Simulation summary

Calculations on a Cu$_{5}$Ni(100) slab (C2/m) (4.1 Å film) with DFT-r2SCAN yield a theoretical band-gap energy of 0.00 eV. Calculations on Al5InAs3P3 (P1) with DFT-PBE yield a theoretical band-gap energy of 1.50 eV. With HSE06@PBE, we obtain for an ordered Ge$_{0.5}$Si$_{0.5}$O$_{2}$(110) slab (C222$_{1}$) (15.2 Å film) a theoretical band-gap energy of 5.99 eV. Calculations on a 9R-zinc sulfide(11$\bar{2}$0) slab (7.5 Å film) with DFT (LDA) yield a theoretical band-gap energy of 2.63 eV. In the lab, bulk ZnS (β, F-43m) shows a band gap of 3.54 eV (300 K). With DFT-PBEsol, we obtain for PtIrSi2 (Pmn21) a theoretical band-gap energy of 0.00 eV. With DFT-PBEsol, we obtain for a Bi$_{2}$NiPd(11$\bar{2}$0) slab (P$\bar{3}$m1) (6.3 Å film) a theoretical band-gap energy of 0.00 eV. With DFT-PBE, we obtain for an ordered Sn$_{0.25}$Si$_{0.25}$Ge$_{0.5}$(100) slab (C2/m) (13.7 Å film, hydrogen-capped) (remark: doubtful: the gap is so narrow that the bands may be crossed or inverted) a theoretical band-gap energy of 0.08 eV. Calculations on Sn2GeSi (Cm) with vdW-DF-C09 yield a theoretical band-gap energy of 0.00 eV.